crystal & symmetry & theory & result \\
\hline
rubidium barium strontium bromide (Rb₂BaSrBr₆) & P2₁/c, no. 14 & r²SCAN+rVV10 & energy above the ground-state hull 50 meV atom⁻¹; atomisation energy per atom 3.73 eV/atom; ρ_calc 3.70 g cm⁻³ \\
W-Ru compound WRu₃ & Pmmn, no. 59 & r²SCAN & lightness (L*) 83; a* (CIELAB colour) 1; yellowness (b*) -1; C*ab 1 \\
Y-Ni-Sn compound YNi₂Sn & Pmma, no. 51 & r²SCAN & occupation n_5p per Sn atom 3.0; band center ε_5p − EF of occupied Sn states -3.18 eV \\
Mn₂Fe₅Si₈O₂₄ & Pnnm, no. 58 & r²SCAN+U shifted to the HSE06 gap & refractive index n (λ → ∞) 1.77; optical permittivity ε_opt 3.14; index of refraction n for 589 nm light 1.83; long-wavelength birefringence 0.072; birefringence Δn at 589 nm 0.156; lowest photon energy with direct absorption coefficient α_dir ≥ 1 μm⁻¹ 1.75 eV \\
Sm-Ga compound Sm₃Ga & Pm3̄m, no. 221 & r²SCAN & average Bader volume of Sm 25.0 Å3; average Bader volume of Ga 34.2 Å3 \\
barium lanthanum nickel selenide (BaLaNiSe₃) & Cmcm, no. 63 & r²SCAN+rVV10 & E_form -1.78 eV/atom \\
BaS₂O₇ & P1̄, no. 2 & r²SCAN & stiffness matrix element C45 -2.3 GPa; stiffness matrix element C46 0.3 GPa; stiffness matrix element C56 4.5 GPa \\
SrVTeO₆ & P3̄1c, no. 163 & r²SCAN & CBM effective mass 20.00 m_0 \\